- amorphous 4:1:1 indium-gallium-zinc oxide, O atom (bonded to 2 In and 1 Ga; 3.11 Å from the defect) at an O vacancy (charge +2; the missing O was bonded to 2 In, 1 Ga and 1 Zn; nearest metals Zn at 2.2 Å, Ga at 2.3 Å, In at 2.5 Å, In at 2.5 Å and Ga at 3.2 Å): LAK on r2SCAN geometries (remark: such values missed their lab check; a learned potential made the glass; includes a lasting rearrangement of the glass) quadrupole coupling C_Q of ¹⁷O 5.06 MHz
- mercury-doped GaSb (F-43m) with a dopant concentration of 5.5×10²⁰ atoms/cm³ (3.12% of the gallium replaced), periodically repeated neutral impurity, at the pure host's r2SCAN+rVV10 lattice constants, SOC not included: LAK on r2SCAN geometries (remark: not checked against measurements) Fermi level below the valence band edge (undoped host with as many holes in rigid bands) 0.255 eV, density of states at the Fermi level (undoped host with as many holes in rigid bands) 3.4e+21 per eV per cm³
- titanium aluminum nitride (TiAlN2) (I41/amd, #141), phosphorus trapped by the nitrogen vacancy, phosphorus with 3 Al and 3 Ti in its coordination shell: r²SCAN vibrational energy ħω of P in the fixed host (lowest of three modes) 55 meV, vibrational energy ħω of P in the fixed host (middle of three modes) 61 meV, vibrational energy ħω of P in the fixed host (highest of three modes) 65 meV
- Pd_6 cluster on TiN(111) with F at 100% of the next-layer N sites: r2SCAN+rVV10 (remark: an idealized termination; this method missed its lab check; reactions weren't searched for, so a lower one may exist) energy of a form that breaks surface bonds, relative to the lowest intact form -0.21 eV
- individual Ge atom on an uncovered GaN(10-10) substrate: transition-state theory on PBEsol with r2SCAN+rVV10's prefactor (remark: the same calculation in r2SCAN+rVV10 missed its lab check on barriers; the adatom is metastable, as it's lower once it enters or rearranges the surface; the prefactor is assumed, and may be tenfold off) rate per path of hopping in the second easiest direction (25 °C) 3.4e-14 s⁻¹, rate per path of hopping in the second easiest direction (100 °C) 6e-09 s⁻¹, rate per path of hopping in the second easiest direction (250 °C) 0.0057 s⁻¹, rate per path of hopping in the second easiest direction (400 °C) 12 s⁻¹
- gallium arsenide (GaAs), pair made of a gallium antisite on the arsenic site and a gallium antisite on the arsenic site, charge 0, spin 1, about Cs symmetry, nucleus: Ga with 4 Ga at 2.40 to 2.57 Å, part of the defect and with the most spin, mean of 2 alike: HSE06 (remark: the ground state is unsure) net spin on the atom (in its Voronoi cell) 0.249 electrons, net s spin on the atom (in its PAW sphere) -0.001 electrons, net p spin on the atom (in its PAW sphere) 0.205 electrons, net d spin on the atom (in its PAW sphere) 0.011 electrons
- amorphous In2O3, O atom (neighbours In at 2.01 Å (which has 6 O), In at 2.05 Å (6 O), In at 2.11 Å (6 O)), defect-free, melt-quenched sample 7, broadened by 1 eV, energy scale aligned to the experimental peak of ZnO: r2SCAN with a full core hole (remark: not checked against measurements; a learned potential made the glass) peak cross-section of the O K-edge absorption (1st of 4 peaks) 0.89 Mb, peak cross-section of the O K-edge absorption (2nd of 4 peaks) 0.71 Mb, peak cross-section of the O K-edge absorption (3rd of 4 peaks) 0.87 Mb, peak cross-section of the O K-edge absorption (4th of 4 peaks) 0.36 Mb
- the reaction AlH2I* → AlHI* + H* on Al/Cu-terminated θ-CuAl2(101): harmonic transition-state theory on rev-vdW-DF2 (remark: this method missed its lab check on barriers) log10 of the forward rate constant in s⁻¹ (200 °C) 11.5, log10 of the forward rate constant in s⁻¹ (300 °C) 11.8, log10 of the forward rate constant in s⁻¹ (400 °C) 11.9, log10 of the backward rate constant in s⁻¹ (300 °C, per site at unit coverages) 9.9, log10 of the reaction probability per collision from the gas (300 °C) 0.0